Simulation summary

Compound; System; Functional; Enthalpy of solution at saturation [eV]; Volume change ΔV [Å³ per solute atom]
AlTi2N MAX phase; dilute nitrogen-site oxygen (ON); r2SCAN; 0.26; -1.0